First-principles data

Q: What does RPBE give for SiIn (P6_3mc)?
A: The density of states N(E) averaged over approximately E_F ± 0.2 eV is 0.531 states/eV per atom and the mean Fermi speed is 6.869 10⁵ m/s.

Q: What does PET-MAD-S 1.6 (machine-learned potential) give for Ti2TaCu3 (P3m1)?
A: The minimum optical phonon frequency ω_min at the Γ point (imaginary modes negative) is -28.91 cm⁻¹.